β-InSe (P63/mmc) (-1% uniaxial strain along [0001]) was studied in DFT-LDA, where its energy difference ΔE with respect to the unstrained lattice equals 0.410 meV/atom and its uniaxial stress (tension positive) equals -0.470 GPa.

Within r2SCAN meta-GGA, Ga3 In3 P2 Sb4 (Cm) (+3% biaxial strain in the (001) plane) is found to have an energy difference ΔE with respect to the unstrained lattice of 17.17 meV/atom and a mean in-plane stress σ$_{∥}$ (positive = tensile) of 3.053 GPa.

alpha2-Ti$_{3}$Al (+2.4% biaxial strain in the (10-10) plane, other dimensions held) was studied in SevenNet-0 (machine-learned potential), where its energy difference ΔE with respect to the unstrained lattice equals 13.03 meV/atom and its mean in-plane stress σ$_{∥}$ (positive = tensile) equals 4.959 GPa.

Within PET-OMat-S (machine-learned potential), Pt2 Si3 (P6$_{3}$/mmc) (+0.5% uniaxial strain along [11-20]) is found to have an energy difference ΔE with respect to the unstrained lattice of 0.151 meV/atom and a uniaxial stress (tension positive) of 0.564 GPa.